When a sheet of Nb2CS2 (space group R-3m) (2 layers) is calculated with rev-vdW-DF2 (remark: doubtful), the vacuum work function is 5.78 eV.
When the (110) AuLiGa surface (space group F-43m, #216) (slab thickness = 19.1 Å) is calculated with PBE+D3(BJ), the vacuum work function is 3.44 eV.